When the initial uptake of MoOF4 with no inhibitor on pristine W(110) compared with an amorphous Si3N4 surface carrying 4.3 NH2 and 4.3 NH groups per nm² (p_precursor = 10 Pa) is calculated with transition-state theory on optB88-vdW//r²SCAN+rVV10 (no better than guessing on published processes) (remark: r2SCAN+rVV10 missed its lab check on sticking probabilities; first steps on ideal surfaces, not a film's selectivity; one patch of a glass that a learned potential made; the slab has a lower form; this approach missed its lab check on selectivity; uptake on W(110) may be too high), the log10 of the uptake rate ratio of W(110) to Si3N4 at 250 °C is 0.0, the log10 of the uptake rate ratio of W(110) to Si3N4 at 400 °C is 0.0 and the log10 of the uptake rate ratio of W(110) to Si3N4 at 550 °C is 0.0.